gaseous Si(tBu)Cl2, name: (tert-butyl)dichlorosilicon / binary-encounter-Bethe (BEB) theory on G0W0 levels//ωB97X-D3(BJ) (remark: not checked against measurements) / total electron impact ionisation cross-section at 70 eV 21.7 Å² / total electron impact ionisation cross-section at 100 eV 20.8 Å² / total electron impact ionisation cross-section at 200 eV 16.0 Å² / total electron impact ionisation cross-section at 500 eV 9.16 Å² / total electron impact ionisation cross-section at 1000 eV 5.49 Å²
SnF4 (001) surface, reaction Sn(NMe2)3* + F* + Ga(NMe2)3(g) → Sn(NMe2)4* + GaF(NMe2)2(g) at a top Sn atom (originally bonded to 6 F), A = 1.65 nm² per surface cell / rev-vdW-DF2//r2SCAN+rVV10 (remark: not checked against measurements; a state may be metastable) / reaction energy of the ligand's uptake 0.05 eV
reaction Si2H6* → 2 SiH3* on Ni-terminated δ-Ni2Si(100) (axes b < a < c) precovered with 5.7 CO per nm², lateral cell area: 1.05 nm² / r2SCAN+rVV10//rev-vdW-DF2 (remark: not checked against measurements; an adsorbate has partly split; it may split as it lands; the layer rearranges into a higher form than its reference, and a lower one may exist) / reaction energy with each species adsorbed separately -1.00 eV
the aqueous cleavage of the Si-H bond of SiH(CH3)2-H (a cluster model of hydrogen-rich SiC or SiCO) by HF2⁻, 3 further explicit waters, etchant at 1 mol/L, direct path with no adduct / DLPNO-CCSD(T)/CBS//B3LYP-D4 plus ωB97M-V/SMD solvation (remark: this method missed its lab check) / overall free-energy barrier ΔG‡ (25 °C, largest climb from the reactants or any earlier minimum) 91.2 kJ/mol / log₁₀(k_TST/s⁻¹) per bond (25 °C, [etchant] = 1 M) -3.2
V_O–2H complex near the interface of a-HfO2 on a-SiO2, z = 2.7 Å into amorphous HfO2, with z = 0 at interface 1 / hybrid DFT (HSE06) (remark: one site in one model) / M_tot (spin) for charge state +2 0.00 μB
amorphous mixed oxide of indium, gallium and zinc in the atomic proportions 2:1:3, Zn atom (bonded to 4 O; 3.83 Å from the defect) at interstitial H (charge -1; as a hydroxyl; nearest metals Zn at 2.3 Å, Zn at 2.4 Å, Ga at 2.7 Å, Zn at 2.9 Å and Ga at 3.0 Å) / LAK on r2SCAN geometries (remark: such values missed their lab check; a learned potential made the glass; it may ionize in a larger cell; metals trap two of the electrons, and in HSE06 such forms are almost never as stable as charge +1; the sign means little, as η is near 1) / zinc-67 quadrupolar coupling C_Q -23.5 MHz
α-aluminum(III) oxide [R-3c, No. 167], Ca_Al–N_O, charge +1, spin 1/2, about C1 symmetry, nucleus: O with 1 N at 1.42 Å and 2 Al at 1.87 to 2.07 Å, 1.42 Å from the atom with the most spin / DD-PBE0 on HSE06 geometries (remark: this charge is never the stable one) / a_iso(¹⁷O) -9.87 MHz / ¹⁷O dipolar hyperfine coupling T (A∥ = a_iso + 2T) -15.4 MHz / e²qQ/h for ¹⁷O -14.0 MHz / Voronoi spin population of the atom 0.068 electrons
hydroxylated (101) face of α-cristobalite SiO2 with 4.9 OH nm⁻² present as single silanols, band of the Hf-Cl stretch of Cl bonded to Hf (one mode per cell) at the reacting site after the step B-O-H* + HfCl4 → B-O-HfCl3* + HCl (earlier: BCl3 binds at O-H and loses Cl as HCl, then H2O replaces the grafted group's Cl with OH, releasing HCl (twice)), A_cell = 1.6 nm² / rev-vdW-DF2 (remark: the product may have lower forms) / average interatomic distance in the bonds that stretch 2.408 Å
zinc-blende gallium monoarsenide [F-43m, No. 216], As_Ga–Sn_Ga, q = +1 / DFT (r2SCAN) / Bader atomic charge at a single As site (distance to defect centre: 1.8 Å) -0.56 e / Bader atomic charge at a single As site (distance to defect centre: 2.1 Å) 0.09 e / 2-atom average of the As net atomic charge (Bader) at 2.6 Å from the defect center -0.49 e / Bader atomic charge at a single As site (distance to defect centre: 3.5 Å) -0.48 e / Bader atomic charge at a single Ga site (distance to defect centre: 3.5 Å) 0.66 e / Bader atomic charge at a single Ga site (distance to defect centre: 3.8 Å) 0.65 e
In-Zn-O in the amorphous phase (In:Zn at. ratio 1:5), O atom (bonded to 1 In and 3 Zn at 2.00 to 2.26 Å), melt-quench model no. 6, without defects / HSE06 on r2SCAN geometries (remark: such values missed their lab check; a learned potential made the glass) / ¹⁷O C_Q 4.27 MHz
hexagonal elemental ruthenium [P6_3/mmc, No. 194], cleavage fracture along a (0001) sheet of H_i defects, 1 H per 3 primitive in-plane unit cells (planar density 5.26 × 10¹⁴ cm⁻²), electrically neutral cell, fracture plane between layers initially 2.13 Å apart / r2SCAN+rVV10 on r2SCAN geometries (remark: not checked against measurements) / relaxed W_sep (total for the two surfaces) 5.65 J/m2
m-hafnium(IV) oxide, C_O–Ca_Hf, charge 0, spin 1, on the O site with 3 Hf at a mean 2.08 Å, about C1 symmetry, nucleus: O with 4 Hf at 2.10 to 2.28 Å, 2.57 Å from the atom with the most spin / r2SCAN on HSE06 geometries / e²qQ/h for ¹⁷O -1.05 MHz / Voronoi spin population of the atom 0.045 electrons
hafnium zirconate [Pc, No. 7], Sr_Hf–W_Hf, polar orthorhombic phase, Hf and Zr in alternate (001) planes, charge -2, spin 1, about C1 symmetry, nucleus: Sr with 8 O at 2.26 to 3.02 Å, part of the defect, 3.71 Å from the atom with the most spin / hybrid DFT (HSE06) (remark: the isotropic part lacks core polarization) / a_iso(⁸⁷Sr) -0.23 MHz / axial part (A∥ − A_iso)/2 of the ⁸⁷Sr hyperfine interaction -0.14 MHz
gas-phase ligand exchange Mo((CH3)3CN)2Cl2 + SiH3N(CH3)2 → Mo((CH3)3CN)2(N(CH3)2)Cl + SiH3Cl / transition-state theory with Eckart tunneling on PBE0-D3(BJ)//ωB97X-D3(BJ) (remark: not checked against measurements) / log10 of the high-pressure-limit rate constant (cm³ molecule⁻¹ s⁻¹) at 100 °C -18.2 / log10 of the high-pressure-limit rate constant (cm³ molecule⁻¹ s⁻¹) at 200 °C -17.8 / log10 of the high-pressure-limit rate constant (cm³ molecule⁻¹ s⁻¹) at 300 °C -17.5 / log10 of the high-pressure-limit rate constant (cm³ molecule⁻¹ s⁻¹) at 400 °C -17.3
F-doped amorphous In-Ga-O (one F_O, In:Ga = 1:5), mean across sites, E_F at CBM, reservoirs ½F2 and ½O2 / HISS (remark: a learned potential made the glass; not checked against measurements) / ΔE_f (charge +1) 0.15 eV
gaseous SiMe(NC4H8), name: methyl(pyrrolidino)silicon / binary-encounter-Bethe (BEB) theory on G0W0 levels//ωB97X-D3(BJ) (remark: not checked against measurements) / Maxwell-averaged electron ionisation rate coefficient ⟨σv⟩ at T_e = 2 eV 9.1e-16 m³/s / Maxwell-averaged electron ionisation rate coefficient ⟨σv⟩ at T_e = 3 eV 5.9e-15 m³/s / Maxwell-averaged electron ionisation rate coefficient ⟨σv⟩ at T_e = 5 eV 3.3e-14 m³/s / Maxwell-averaged electron ionisation rate coefficient ⟨σv⟩ at T_e = 10 eV 1.5e-13 m³/s
fluorinated anatase TiO2(001) carrying 4.7 atop F per square nanometre, etch step *TiF + *O + HF(g) + HF(g) → *TiF-F + *O-H + HF(g) (HF splitting its H-F bond over TiF and O, with a second HF as the proton's relay), A = 1.28 nm² per surface cell / HSE06-D3(BJ)//r2SCAN+rVV10 (remark: not checked against measurements; a higher saddle may lie on the way; the saddle covers only a later part of the step; the saddle covers only part of the step) / reverse barrier from an intermediate 0.80 eV
Ga-Zn-O in the amorphous phase (Ga:Zn at. ratio 1:1), O atom (bonded to 1 Ga and 2 Zn; 3.29 Å from the defect) at interstitial H (charge -1; as a hydroxyl; nearest metals Zn at 2.2 Å, Ga at 2.5 Å, Zn at 2.5 Å, Zn at 2.7 Å and Ga at 3.0 Å) / HSE06 on r2SCAN geometries (remark: such values missed their lab check; a learned potential made the glass; metals trap two of the electrons) / ¹⁷O C_Q 5.56 MHz
Mo(110) with no preadsorbed species, band of the bend of CH bonded to two C and two Mo (mixed with the skeletal bend at CH bonded to two C and two Mo; the 7th highest in wavenumber of 7 such; 3 modes per cell) at the reacting site after the step RuCp2 → Ru(C5H5)* + C5H5*, A_cell = 1.1 nm² / r2SCAN+rVV10 (remark: the product may have lower forms) / band composition (share of the assigned motion) 58 %
amorphous In-Ga-Zn oxide (In:Ga:Zn = 4:1:1), O atom (bonded to 3 In and 1 Ga at 1.92 to 2.34 Å), defect-free, quenched sample 6 / DFT (r2SCAN) (remark: such values missed their lab check; a learned potential made the glass; the sign means little, as η is near 1) / ¹⁷O C_Q 1.81 MHz / η_Q 0.99
diamond cubic Si [Fd-3m], Se on Si's site next to Sn on Si's site, charge +1, spin 1/2, about C3v symmetry, nucleus: Sn with 3 Si at 2.52 Å and 1 Se at 2.71 Å, part of the defect, 4.15 Å from the atom with the most spin / PBEsol on HSE06 geometries (remark: probably depends on the cell's size; the isotropic part lacks core polarization) / a_iso(¹¹⁹Sn) -2.08 MHz / anisotropic ¹¹⁹Sn hyperfine coupling constant b (A∥ = a + 2b) -47.1 MHz
*CH3OH → *CH3 + *OH on the Si-terminated (110) facet of Mo5Si3 / optB88-vdW//rev-vdW-DF2 (remark: not checked against measurements) / reaction energy with each species adsorbed separately -1.45 eV
bare AlN(10-10), surface N atom (bonded to 4 Al, and to W of the adsorbate; 0.8 Å below the adsorbate-free surface's top heavy atom) beside reacted W(NtBu)2(NMe2)2 (split into C10H24N3W (on Al and N) and C2H6N (on Al)), coverage 0.59 per nm² / r2SCAN+rVV10 (remark: other products may be lower) / min. N-Al bond distance 1.90 Å / maximum N–Al bond length 1.97 Å / bond length between surface N and adsorbate W 2.69 Å
aqueous conversion of [Ce(C6H15NO3)(H2O)5]³⁺ (tricapped trigonal prismatic, doublet, ligand bound by 3 alcohol OH and 1 amine N, protonated at coordinated alcohol O ×3) to [Ce(C6H15NO3)(H2O)5]³⁺ (capped square antiprismatic, doublet, ligand bound by 3 alcohol OH and 1 amine N, protonated at coordinated alcohol O ×3), ligand, in any protonation state: triethanolamine / ωB97M-V/SMD//B3LYP-D4 with 12 explicit outer waters and a learned potential's vibrations (remark: not checked against measurements; unsure by about 10 kJ/mol) / standard Gibbs energy change at 25 °C 20.0 kJ/mol